Computed values

Task: estimate the r²SCAN+rVV10 result for a C atom (bonded to 2 H and 2 C; one of 4 alike) of intact adsorbed HexSH on clean Cu(111) surface (coverage 0.67 per nm²).
Answer: C-H bond distance 1.10 Å, d(C–C) 1.52 Å and height h above the top non-H atom of the adsorbate-free slab 3.4 Å

Q: What does r²SCAN+rVV10 give for a C atom (in C5H4; bonded to H and 2 C, and to Ir of the surface; C-C 1.42 to 1.48 Å, C-surface Ir 2.32 Å; one of 2 alike) of the adsorbed product of the step C5H5* → C5H4* + H* (earlier: Cp is adsorbed alone) on clean Ir(111) surface (coverage 0.98 per nm²) (remark: the product may have lower forms)?
A: The C-H bond distance is 1.08 Å and the height h above the top non-H atom of the adsorbate-free slab is 2.3 Å.

Q: What does r²SCAN+rVV10 give for a C atom (in a molecule with no bond to the surface; bonded to 2 H, N and C; one of 2 alike) of intact adsorbed trimethyl(pyrrolidino)silane on hydroxylated α-Al2O3(0001), with 15.3 bridging OH per nm² (coverage 0.73 per nm²)?
A: The C-H bond distance is 1.10 Å, the C-N bond distance is 1.49 Å, the d(C–C) is 1.53 Å and the height h above the top non-H atom of the adsorbate-free slab is 3.1 Å.

Task: estimate the r²SCAN+rVV10 result for a C atom (in C2H3O2, which has no bond to the surface; bonded to 3 H and C) of reacted acetic acid (split into C2H3O2 (with no bond to the surface) and H (on N)) on GaN(10-10) slab with each top Ga terminated by a single NH2 and each top N by a single H (coverage 1.01 per nm²) (remark: other products may be lower).
Answer: C-H bond distance 1.09 Å, d(C–C) 1.52 Å and height h above the top non-H atom of the adsorbate-free slab 2.7 Å